DFT results

According to PET-MAD (a learned potential, unrelaxed), B_Ge on the film side of the a-Ti0.33(Si,Ge)0.67/Si0.5Ge0.5 contact (sample 3, site 6, neighbors: 3 Ti + 1 Ge + 2 Si) has a ΔE_seg (bulk reference) of -0.187 eV.